Calculations on NaBaCaAgBr6 (R3) with HSE06 (remark: doubtful: it includes the strain energy of another functional's geometry) yield an E_mix (ref. NaCa2AgBr6 and NaBa2AgBr6, both R3) of 3.684 meV atom⁻¹.